Simulation summary

Calculations on Ir1 Ni2 Sc3 (P4/mmm) with r2SCAN yield a permittivity at 633 nm (ε1) of -3.3 and a permittivity at 633 nm (ε2) of 8.7.
Calculations on Ga1 Mn1 Zn1 (Cmcm) with r2SCAN yield a states at the Fermi level per eV per atom of its element (Mn 3d) of 0.49, a states at the Fermi level per eV per atom of its element (Zn 3d) of 0.010, a states at the Fermi level per eV per atom of its element (Ga 4s) of 0.030 and a states at the Fermi level per eV per atom of its element (Ga 4p) of 0.23.